First-principles data

| Crystal | Space group | Case | Functional | Remark | Surface energy [J/m2] | observed |
|---|---|---|---|---|---|---|
| beta-GaAlO₃ | - | (001) surface, film thickness 11.0 Å | DFT (PBE) | doubtful: it includes the strain energy of another functional's geometry | 1.83 | - |
| cubic IrSn₂ | Fm3̄m, #225 | (111) surface, film thickness 14.7 Å | DFT-LDA | doubtful: it includes the strain energy of another functional's geometry | 0.96 | - |
| B1 zirconium nitride | - | (110) surface, film thickness 19.3 Å | DFT (PBEsol) | - | 2.89 | - |
| monoclinic W₃Mo₂ | C2/m, #12 | (110) surface, film thickness 8.4 Å | PET-OMAD-S (machine-learned potential) | - | 3.45 | - |
| Mn3Sn | P63/mmc | (0001) surface, 6.5 Å film | CHGNet 0.3.0 (machine-learned potential) | - | 1.17 | - |
| L10 NiFe | P4/mmm | (110) surface, 8.9 Å film | DFT (PBE) | - | 2.35 | - |
| trigonal Ga₂NAs | P3m1, #156 | (112̄0) surface, film thickness 3.6 Å | r2SCAN meta-GGA | - | 0.12 | - |
| monoclinic PtNi₃ | C2/m, #12 | (100) surface, film thickness 4.2 Å | EAM (force field) | - | 2.27 | - |
| baddeleyite-type titanium dioxide | - | (001) surface, film thickness 7.5 Å | DFT (PBE) | - | 0.52 | TiO2 (rutile, P42/mnm): mean surface energy = 2.2 J/m² (surface enthalpy) |
| tetragonal GaAl₄P₅ | I4̄, #82 | (100) surface, film thickness 13.1 Å | r2SCAN meta-GGA | doubtful: it includes the strain energy of another functional's geometry | 1.68 | - |
| MoSiC2 | P63mc | (11-20) surface, 7.7 Å film | PET-MAD-S 1.6 (machine-learned potential) | - | 1.99 | - |
| monoclinic Al₅GaSb₆ | Cm, #8 | (010) surface, film thickness 13.2 Å | PBE+D3(BJ) | doubtful: it includes the strain energy of another functional's geometry | 0.80 | - |
| rhombohedral CdGePAs | R3m, #160 | (112̄0) surface, film thickness 8.2 Å | DFT (PBE) | doubtful: it includes the strain energy of another functional's geometry | 0.37 | - |
| trigonal CdNiO₂ | P3m1, #156 | (112̄0) surface, film thickness 8.1 Å | DFT (PBE) | doubtful: it includes the strain energy of another functional's geometry | 0.55 | - |
| rhombohedral Cu₄Al₃ | R3̄m, #166 | (112̄0) surface, film thickness 5.4 Å | r2SCAN meta-GGA | doubtful: it includes the strain energy of another functional's geometry | 1.30 | - |
| PtPdGe2 | Pmn21 | (100) surface, 7.3 Å film | DFT (PBE) | doubtful: it includes the strain energy of another functional's geometry | 1.23 | - |
| ZrHfN2 | P4/mmm | (110) surface, 9.1 Å film | PET-OMAD-S (machine-learned potential) | - | 1.41 | - |
| hexagonal K₂HgAs | P6₃/mmc, #194 | (101̄0) surface, film thickness 13.5 Å | DFT (PBE) | doubtful: it includes the strain energy of another functional's geometry | -0.01 | - |
| EuGe2-type calcium disilicide | - | (112̄0) surface, film thickness 15.5 Å | DFT-LDA | doubtful: it includes the strain energy of another functional's geometry | 0.97 | - |
| trigonal MgZnO₂ | P3m1, #156 | (112̄0) surface, film thickness 9.9 Å | PBE+D3 | doubtful: it includes the strain energy of another functional's geometry | 1.57 | - |
| trigonal W₂Ta | P3̄m1, #164 | (101̄0) surface, film thickness 11.8 Å | r2SCAN meta-GGA | doubtful: it includes the strain energy of another functional's geometry | 3.60 | - |
| tetragonal FeCu | P4/mmm, #123 | (110) surface, film thickness 8.7 Å | RPBE | doubtful: it includes the strain energy of another functional's geometry | 1.51 | - |
| Li5Bi | R32 | (10-10) surface, 7.6 Å film | DFT (PBEsol) | doubtful: it includes the strain energy of another functional's geometry | 0.50 | - |
| orthorhombic AuAl | Pnma, #62 | (001) surface, film thickness 12.5 Å | WC | doubtful: it includes the strain energy of another functional's geometry | 1.51 | - |